AlZrBr7 (aluminum zirconium bromide) (space group Pc) | r2SCAN + SOC | r2SCAN gap with the coupling 3.40 eV
Cs2CeCd3F12 (cesium cerium cadmium fluoride) (space group R-3m) | r2SCAN + SOC | r2SCAN gap with the coupling 1.10 eV